{"formula": "amorphous oxide of In and Zn in the atomic ratio 1:2", "case": "random O atom, without defects", "xc": "r²SCAN with half a core hole", "remark": "such values missed their lab check; a learned potential made the glass", "O K-edge centroid scatter (1σ, 56 sites) [eV]": 0.26, "spectral centroid E_c of the O K-edge absorption over 528–548 eV at 1 eV broadening, calibrated using the measured ZnO peak and averaged over the 4 sites with 2 In + 1 Zn coordination [eV]": 538.26, "spectral centroid E_c of the O K-edge absorption over 528–548 eV at 1 eV broadening, calibrated using the measured ZnO peak and averaged over the 17 sites with 2 In + 2 Zn coordination [eV]": 538.62, "spectral centroid E_c of the O K-edge absorption over 528–548 eV at 1 eV broadening, calibrated using the measured ZnO peak and averaged over the 6 sites with 3 In + 1 Zn coordination [eV]": 538.52, "spectral centroid E_c of the O K-edge absorption over 528–548 eV at 1 eV broadening, calibrated using the measured ZnO peak and averaged over the 19 sites with 1 In + 3 Zn coordination [eV]": 538.57, "O K-edge NEXAFS centroid position (528 to 548 eV, broadened by 1 eV, energy axis calibrated on the experimental ZnO peak, mean of the 3 absorbing sites with a first coordination shell of 4 Zn) [eV]": 538.80}
{"formula": "Al(C2H5)3 adsorbed on the Al/Sc-terminated (111) surface of Al3Sc at an acetylacetonate precoverage of 2.5 nm⁻²", "case": "2.03 nm² cell, acac: acetylacetonate", "xc": "rev-vdW-DF2", "nearest-neighbor distance from adsorbate Al to surface Al [angstrom]": 2.82, "nearest surface Sc distance from adsorbate Al [angstrom]": 3.10, "nearest surface Sc distance from adsorbate C [angstrom]": 2.71, "nearest surface Sc distance from adsorbate H [angstrom]": 2.17, "longest Al–C bond in the adsorbed species [angstrom]": 2.06, "adsorbate C–C bond length [angstrom]": 1.54}
{"formula": "interstitial O near the interface of amorphous Al2O3 on amorphous SiO2", "case": "0.9 Å into the amorphous Al2O3 from interface 2, bonded to 4 Al at charge +2, bonded to 4 Al at charge -2", "xc": "TASK", "remark": "one site in one model; the defect moves or rebonds away from this site; not converged with the cell's size; a charge may be bound only by the small cell; the same calculation in HSE06 missed its lab check", "effective correlation energy U for defect charge q = 0 [eV]": 1.20}
{"formula": "TaN", "sg": "P-6m2, no. 187", "case": "structure type WC, shear plane (11-20), shear direction [0001], other σ_ij = 0", "xc": "r2SCAN meta-GGA", "remark": "past the first instability in r2SCAN", "smallest tantalum–nitrogen separation at maximum stress between atoms that were neighbours at zero strain [angstrom]": 2.1, "length of the longest original Ta–N bond at the stress maximum [angstrom]": 2.55}
{"formula": "α-cristobalite SiO2(101) surface with 4.9 single silanol groups per nm²", "case": "N atom (in C9H17N2O3Ti; bonded to 2 C and Ti; one of 2 alike) of the adsorbed product of the step O-Ti(C5H5)(NMe2)2* + O3 → O-Ti(NMe2)2(C5H5O3)* (earlier: TiCp(NMe2)3 binds at O-H and loses NMe2 as HNMe2), surface coverage 0.61 nm⁻²", "xc": "r²SCAN on r²SCAN+rVV10 geometries", "remark": "the product may have lower forms", "Bader charge on N in the ground state [e]": -1.26, "Bader charge of N with the core hole (hole charge included) [e]": -1.18, "core-hole-induced increase in the adsorbate's Bader electron count (overestimates CT)": 0.13, "range (max − min) of N 1s shifts over like atoms in the initial-state approximation [eV]": 0.08}
{"formula": "amorphous oxide of Ga and Zn in the atomic ratio 1:2", "case": "O atom (bonded to 2 Ga and 1 Zn; 3.06 Å from the defect) (the lower in coupling of 2 such) at interstitial H (charge +1; as a hydroxyl; nearest metals Zn at 2.4 Å, Zn at 2.5 Å, Ga at 2.6 Å, Zn at 2.7 Å and Ga at 3.4 Å)", "xc": "LAK on r²SCAN geometries", "remark": "such values missed their lab check; a learned potential made the glass; includes a lasting rearrangement of the glass", "nuclear quadrupole coupling constant C_Q of ¹⁷O [MHz]": 3.85}
{"formula": "bare Au(111) substrate", "case": "ordered monolayer of the carboxylic acid C11H5F17O2 (R-COOH → RCOO* + ½ H2, R = 1H,1H,2H,2H-perfluorodecyl), grafting density 2.29 molecules/nm², 1 per simulation cell", "xc": "r²SCAN+rVV10 on rev-vdW-DF2 geometries", "remark": "this kind of calculation missed its lab check; such changes were mostly too negative; without the herringbone reconstruction", "coating-induced work function change [eV]": 0.77}
{"formula": "amorphous As2Se3", "case": "reaction As-As + HCl → As-Cl + H-As of one molecule with one As-As bond, at one 2.52 Å bond picked as typical, with the attacked As bonded to 2 Se and 1 As, and the leaving As to 2 Se and 1 As at angles of 93° and 106° to the bond, with the molecule beside it, before it reacts", "xc": "r²SCAN+rVV10", "remark": "a learned potential made the glass", "internuclear distance r(As–As), attacked atom to leaving atom [angstrom]": 2.52, "r(As_attacked–Cl_molecule) [angstrom]": 6.05, "interatomic distance between the reacting molecule's Cl and the migrating H [angstrom]": 1.33, "distance between the leaving As and the transferred H [angstrom]": 5.47}
{"formula": "Y2Si2O7 (amorphous)", "case": "one Kr atom, site of lowest insertion energy in one supercell, nearest atom of the unperturbed glass 2.5 Å from its center, tightest contact Kr–O 2.76 Å", "xc": "rev-vdW-DF2 on r²SCAN+rVV10 geometries", "remark": "not checked against measurements; a learned potential made the glass", "insertion energy (from the gas phase, negative when bound) [eV]": 0.88}
{"formula": "amorphous mixed oxide of indium, gallium and zinc in the atomic proportions 1:3:6", "case": "Zn atom (with a share of the trapped electrons; neighbours O at 1.94, 1.94 and 2.37 Å; nearest metal Ga at 2.36 Å; 1.82 Å from the defect) at an O vacancy with one H 4.0 Å away (charge -1; as H on metal; the missing O was bonded to 2 Ga and 2 Zn; the metals nearest to the vacant site are Ga at 1.3 Å, Zn at 1.8 Å, Zn at 2.0 Å, Zn at 3.1 Å and Ga at 3.6 Å)", "xc": "LAK ΔSCF on r²SCAN geometries", "remark": "not checked against measurements; a learned potential made the glass; metals trap two of the electrons, and in HSE06 such forms are almost never as stable as charge +1; includes a lasting rearrangement of the glass; without the cell's charged background, about 0.2 eV higher per unit of positive charge", "zinc 2p core-level binding energy minus its mean value in the film without defects [eV]": 0.32}
{"formula": "the second intermediate in the aqueous cleavage of the Ge-Si bond of Ge(OH)2-Si on an edge of a ten-atom cage cut from silicon and capped with H, as on a (100) face, with Si elsewhere (a cluster model of SiGe) by HF", "case": "3 further explicit waters, etchant at 1 mol/L, associative path; at this point: with the bond broken and a new group on the center", "xc": "B3LYP-D4/C-PCM", "Ge(central)–Si(leaving) bond length [angstrom]": 4.166, "Ge-F bond length (entering group) [angstrom]": 1.796, "angle of the new bond relative to the bond to the leaving group [degrees]": 96}
{"formula": "hydroxylated (-111) surface of monoclinic HfO2 (2.3 terminal OH/nm², 2.3 bridging OH/nm², 2.3 H2O/nm²)", "case": "surface O atom (bonded to H and Hf, and to Ru of the adsorbate; accepting an H bond from O; level with the adsorbate-free surface's top heavy atom) beside intact adsorbed RuO4, surface coverage 0.76 nm⁻²", "xc": "PBEsol ΔSCF on r²SCAN+rVV10 geometries", "remark": "its lab check passed, but had no case like this; a bond of the surface opens", "binding energy E_b of the oxygen 1s level with respect to the vacuum level of the surface without adsorbates (calibrated to one measured line) [eV]": 536.50, "oxygen 1s core-electron binding energy shift (ΔCEBE) from the same level in the substrate [eV]": 1.62}